First-principles data

HISS predicts that a substitutional tin impurity at the aluminum site in wurtzite AlN (net spin 1 μB at charge 0 and 0 μB at charge -1) (remark: one charge is never the lowest (negative U); this method missed its lab check) has a trap level E_t − E_v (0/-) of 4.89 eV and a trap depth E_c − E_t (0/-) of 1.73 eV.

ωB97M-V//ωB97X-D3(BJ) predicts that the gas-phase dissociation AlMeCl2⁻ → AlCl2⁻ + CH3 (remark: not checked against measurements) has a fragmentation energy at 0 K of 1.92 eV.

HSE06 gives an O vacancy near the interface of amorphous Al2O3 on amorphous InGaZnO4 (0.6 Å into the amorphous Al2O3 from interface 1, at a site bonded to 3 Al) (remark: one site in one model; shallow levels aren't counted; a lower structure may be missing) a Fermi-level-independent charge state in the band gap of amorphous InGaZnO4 of 2 e.

transition-state theory on optB88-vdW//r²SCAN+rVV10 predicts that the reaction O-H* + SiMe2(NMe2)2 → O-SiMe2(NMe2)* + HNMe2 (with further changes of bonds; SiMe2(NMe2)2 = bis(dimethylamino)dimethylsilane) on amorphous WO3 with an OH density of 4.1 nm⁻², as a model of native W oxide (1.46 nm² cell, gas at 10 Pa) (remark: r2SCAN+rVV10 missed its lab check on sticking probabilities; a lower path may exist; one patch of a glass that a learned potential made; other bonds change too; the saddle may be that of another motion) has a base-10 logarithm of the reverse rate coefficient in s⁻¹ at 250 °C of 2.6 and a log10 of the reaction probability at 250 °C of 0.0.

ωB97M-V//r²SCAN+rVV10 gives SiMe2(NMe2)2 adsorbed on bare Cu2O(111) (coverage 0.81 per nm², intact) (remark: not checked against measurements; the surface is metastable, as it has a lower form) an electronic adsorption energy ΔE_ads, exothermic negative of -2.00 eV.

LAK on r²SCAN geometries predicts that a Zn atom (bonded to 4 O at 1.93 to 2.01 Å) (the lower in coupling of 2 such) in amorphous indium gallium zinc oxide with an atomic ratio of In:Ga:Zn = 1:1:4 (defect-free, quenched sample 1) (remark: such values missed their lab check; a learned potential made the glass) has a QCC C_Q for Zn-67 of -19.2 MHz.

PBE0-D3(BJ) predicts that gaseous Co(Me-amd)3 (Me-amd: N,N'-dimethylacetamidinato) has a total dipole moment of 0.15 D, an energy of the highest-lying occupied molecular orbital of -4.98 eV, a calculated ΔE_HOMO-LUMO of 4.72 eV, a zero point energy of 1035.6 kJ/mol, a standard absolute molar entropy, 298 K of 729 J/(mol K) and a harmonic ν̃ of the most intense IR band of 1640 1/cm.

harmonic transition-state theory on rev-vdW-DF2 gives the reaction H2* → 2 H* on Ru(0001) precovered with 3.9 C2H5 per nm² (1.02 nm² cell) (remark: this method missed its lab check on clean surfaces' barriers; an adsorbed state may be short-lived) a log10 k_fwd (s⁻¹) at 200 °C of 11.3, a log10 k_fwd (s⁻¹) at 300 °C of 11.7 and a log10 k_fwd (s⁻¹) at 400 °C of 12.0.

LC-ωPBE-D3(BJ)/SMD//B3LYP-D4 predicts that the aqueous cleavage of the Hf-O bond of HfF3-OSi(OH)3 (a cluster model of a silicate of Hf) by water (3 further explicit waters, in pure water, hydrolysis) (remark: this method missed its lab check; rough, as its top isn't a saddle; the metal has fewer neighbors than in many solids, so may react far more easily than its film; the metal may hold too few waters; ωB97M-V's barriers on metals are below measured ones; forms with a further bridge, which can be much lower, were left out) has a maximum Gibbs energy rise from the reactants or any minimum to a later transition state at 25 °C of 67.4 kJ/mol and a decadic logarithm of the Eyring–Polanyi rate per bond in s⁻¹ at 25 °C in neat water of 1.0.

harmonic transition-state theory on optB88-vdW//rev-vdW-DF2 predicts that CH2CC* → CHCC* + H* on Cu(111) (remark: the same calculation in rev-vdW-DF2 missed its lab check on barriers) has a log10 k_fwd (s⁻¹) at 200 °C of -1.4, a log10 k_fwd (s⁻¹) at 300 °C of 1.1, a log10 k_fwd (s⁻¹) at 400 °C of 2.9 and a log10 k_b (s⁻¹ per site, unit coverages) at 300 °C of 7.3.

r2SCAN gives an O atom (bonded to 2 Ga and 1 Zn at 1.82 to 2.14 Å) in amorphous InGaZnO4 of low density (5.24 g/cm³) (defect-free, quenched sample 3) (remark: such values missed their lab check; a learned potential made the glass) a C_Q(¹⁷O) of -5.70 MHz and an electric-field-gradient (EFG) asymmetry η of 0.69.

PBEsol predicts that perovskite CaHfO3 ((001) film at +1% biaxial strain, space group P21/m) (remark: not checked against measurements) has a calculated E_gap of 4.44 eV.